DFT results

* Sr2NbAuO6 [Fm-3m, No. 225]: DFT-PBE D(E) averaged from about 0.2 eV below to about 0.2 eV above E_F 0.271 states/eV per atom